Calculated properties

Formula & Symmetry & Theory & Result \\
\hline
potassium actinium neptunium selenide K$_2$AcNpSe$_4$ & P2/m & r2SCAN+rVV10 & density of states effective mass for electrons 0.94 m_e; effective density of states for electrons at T = 300 K 2.3e+19 cm^-3; spacing of the two lowest conduction bands in the spin channel of the CBM 0.08 eV; hole effective mass 0.95 m_e; valence-band density-of-states effective mass 3.4 m_e; N$_V$ (300 K) 1.5e+20 cm^-3 \\
francium manganese aluminum fluoride FrMnAlF$_6$ & Imma & r2SCAN+U & electron m* (∥ a) 0.45 m_e; effective mass of electrons along the crystallographic c axis 0.46 m_e; effective mass of electrons along the crystallographic b axis 0.46 m_e \\
palladium bismuth antimonide Pd$_3$Bi$_2$Sb$_2$ & C2/m & r²SCAN & reflectivity (450 nm) 60 %; reflectivity (550 nm) 67 %; reflectivity (633 nm) 68 %; reflectivity (650 nm) 68 % \\
lithium thallium sulfide LiTlS & P4/nmm & r2SCAN+rVV10 & calculated band gap E$_g$ 1.21 eV \\
sodium aluminum selenide Na$_3$AlSe$_3$ & P2$_1$/c & r2SCAN+rVV10 & formation energy relative to the convex hull 0.0 meV atom⁻¹; cohesive energy per atom 3.45 eV/atom; theoretical density 3.19 g cm⁻³ \\
Pd$_3$Ag intermetallic & I4/mmm & r²SCAN & average Bader charge of Pd -0.05 e; average Bader charge of Ag 0.15 e \\
C12H7CuF5N & P-1 & r2SCAN+rVV10 & average Bader charge of N -1.34 e; average Bader charge of H 0.07 e; average Bader charge of Cu 0.51 e; average Bader charge of C 0.31 e; average Bader charge of F -0.68 e \\
LaPd7P2 & I4/mmm & r²SCAN & P 3p orbital occupancy per atom 3.5; centroid of the occupied P 3p PDOS (E$_F$ = 0) -5.25 eV \\
Hf4VIn3 & P4/mmm & r²SCAN & Bader volume averaged over Hf sites 18.9 Å3; Bader volume averaged over V sites 16.5 Å3; Bader volume averaged over In sites 24.8 Å3 \\
CaPtGa intermetallic & P6$_3$/mmc & r²SCAN & σ$_{abs}$/V for a small spherical nanoparticle in water at λ = 400–700 nm 27 μm²/μm³; σ$_{abs}$/V for a small spherical nanoparticle in water at λ = 700–1350 nm 12 μm²/μm³ \\
cesium cadmium rhodium bromide CsCdRhBr$_6$ & P312 & r2SCAN+SOC & valence-band spin-splitting energy 0.00 meV; conduction-band spin splitting 12 meV \\
ludlockite PbFe$_4$As$_{10}$O$_{22}$ & - & r2SCAN+U+rVV10 & magnitude of the Fe spin magnetic moment with spin-orbit coupling 3.97 Bohr magnetons \\
BaTl$_2$ intermetallic & P6$_3$/mmc & r²SCAN & imaginary part of the dielectric constant due to interband transitions at 0.5 eV 28; imaginary part of the dielectric constant due to interband transitions at 0.75 eV 26; imaginary part of the dielectric constant due to interband transitions at 1 eV 30; imaginary part of the dielectric constant due to interband transitions at 1.25 eV 41; imaginary part of the dielectric constant due to interband transitions at 1.5 eV 44; imaginary part of the dielectric constant due to interband transitions at 2 eV 22 \\
Y$_4$N$_3$F & Cmmm & r²SCAN & visible transmittance T$_{vis}$ at a film thickness of 10 nm 78 %; energy width ΔE of the hyperbolic window 0.00 eV; mean interband ε″ (800–2500 nm) 9.9 \\
Zr$_{12}$PtIn$_3$ intermetallic & P4/mmm & r²SCAN & In 5p orbital occupancy per atom 2.5; centroid of the occupied In 5p PDOS (E$_F$ = 0) -2.25 eV \\
FrCmTe$_2$ & R-3m & r2SCAN+rVV10 & density of states effective mass for electrons 0.87 m_e; effective density of states for electrons at T = 300 K 2e+19 cm^-3; spacing of the two lowest conduction bands in the spin channel of the CBM 0.23 eV; hole effective mass 0.69 m_e; valence-band density-of-states effective mass 1.1 m_e; N$_V$ (300 K) 2.9e+19 cm^-3 \\